Computed values

Compound & Space group & Case & Method & Remark & Result \\
\hline
YPtSi & Pnma & yttrium-site hafnium, on 1 of 8 sublattice sites & MVS & - & mean density of states in a window of roughly ±0.4 eV centred on E$_F$ 0.347 states/eV per atom \\
CuPbF$_6$ & P$\bar{1}$ & copper-site gallium, on 1 of 4 sublattice sites & r²SCAN+rVV10 & - & substitution energy -3.89 eV \\
ScZrP2 & R-3m & Ta substituting for Zr, 1 in 7 & r²SCAN & - & substitution energy 1.99 eV \\
Cu3Au-type PtCu$_3$ & - & platinum-site titanium, on 1 of 8 sublattice sites & r²SCAN & - & mean density of states in a window of roughly ±0.4 eV centred on E$_F$ 0.435 states/eV per atom \\
Pd$_5$AuAl$_6$ & P2/m & neutral palladium vacancy (site 2 of 3), 24-atom supercell, referenced to the pure elements & MACE-MPA-0 (machine-learned potential) & - & formation energy E$_f$ 1.75 eV \\
MoVS$_3$Se & Pm & - & rVV10 & - & ΔE$_f$ -0.87 eV/atom \\
YHfCu$_4$ & P4/mmm & - & SG4 & - & mean density of states in a window of roughly ±0.2 eV centred on E$_F$ 0.442 states/eV per atom \\
Fe$_6$BGe$_2$ & P$\bar{6}$2m & germanium-site antimony, on 1 of 6 sublattice sites & N12 & - & mean density of states in a window of roughly ±0.4 eV centred on E$_F$ 0.813 states/eV per atom; spin polarization near the Fermi level -55.17 %; total magnetization of the cell 36.93 Bohr magnetons; highest spin moment of any atom 2.219 Bohr magnetons \\
USb2 & P4/nmm & Ge substituting for Sb (5-fold site), 1 in 16 & LDA & - & mean density of states in a window of roughly ±0.4 eV centred on E$_F$ 2.211 states/eV per atom; spin polarization near the Fermi level 2.56 %; total magnetization of the cell 0.609 Bohr magnetons; highest spin moment of any atom 1.654 Bohr magnetons \\
MgLaNi$_4$ & F$\bar{4}$3m & neutral magnesium vacancy, 24-atom supercell & r²SCAN & - & avg. 1NN radial relaxation around the defect (+ outward, − inward) 0.018 Å; maximum host-atom displacement 0.355 Å \\
Mg2SSe & I-42d & (110) surface, 12.3 Å film & GAM & - & calculated band gap 2.82 eV \\
Lu$_2$O$_3$ (lutetium sesquioxide) & R$\bar{3}$c & (0001)-oriented surface, thickness t = 4.9 Å & MACE-MPA-0 (machine-learned potential) & - & surface energy σ 1.48 J/m^2 \\
HfZrPt$_2$S$_8$ & P2/m & - & SOGGA11-X & - & calculated band gap 3.07 eV \\
RuPtNi2Al4 & P4mm & (110) surface, 10.6 Å film & PBEsol & - & work function 4.84 eV \\
SrPt$_4$Ge$_2$ & P4$_2$/mnm & neutral germanium vacancy, 28-atom supercell & r²SCAN & - & mean density of states in a window of roughly ±0.4 eV centred on E$_F$ 0.376 states/eV per atom \\
AgCuHgSiSe$_4$ & I$\bar{4}$ & mercury-site indium, on 1 of 4 sublattice sites & LDA & doubtful: it includes the strain energy of another functional's geometry & substitution energy -0.07 eV \\